Simulation summary

According to a photovoltaic cell's simulation (drift-diffusion, with G0W0's gap and AMSET on r2SCAN's bands), RuSbS (P21/c) (light: sun, lifetime: 1, gap: G0W0, bands: semilocal) has a PCE under solar illumination of 14.1 %, an open-circuit voltage (VOC) in sunlight of 0.68 V, a short-circuit current per unit incident power under solar illumination of 272 mA/W and a FF (solar illumination) of 76 %.